Simulation summary

r2SCAN predicts that ErPS (Pnma, No. 62) has a static permittivity of 19.3.

r2SCAN gives cesium yttrium molybdenum oxide (CsYMo2O8) (P2/c, No. 13) a static permittivity of 10.4.